Compound; System; Method; Remark; Result
interstitial H near the interface of pseudomorphic Si0.75Ge0.25 on Si(001); 4.1 Å into the Si0.75Ge0.25 from interface 1, bonded to 1 Ge + 1 Si at charge +1, bonded to 1 Si at charge -1; TASK; "one site in one model; the same calculation in HSE06 missed its lab check"; Fermi level position above the Si0.75Ge0.25 VBM where the stable charge state changes between +1 and -1 0.33 eV
Si dangling bond (backed by three O) near the interface of nitrided SiO2 on Si0.75Ge0.25(110) strained to Si; 6.1 Å into the amorphous SiO2 from interface 1; HSE06; "one site in one model; one charge is only metastable; this method missed its lab check"; "Fermi level position above the Si0.75Ge0.25 VBM where the stable charge state changes between 0 and -1 1.84 eV; thermodynamic transition level (0/-1), energy below the conduction band edge of Si0.75Ge0.25 -0.94 eV; (0/-1) charge transition level above the a-SiO2 VBM 5.68 eV; separation between the amorphous SiO2 conduction-band edge and the 0/-1 trap level, EC − Et 1.79 eV"
interstitially incorporated H close to where the HfO2/SiO2 stack meets a strained Si0.75Ge0.25(001) layer pseudomorphic to Si; 0.5 Å into the Si0.75Ge0.25 from interface 4, the lower (001) face of Si0.75Ge0.25 against SiO2, bonded to 1 Si at charge +1, bonded to 1 Si at charge -1; r2SCAN; "one site in one model; the same calculation in HSE06 missed its lab check"; Fermi level position above the Si0.75Ge0.25 VBM where the stable charge state changes between +1 and -1 0.20 eV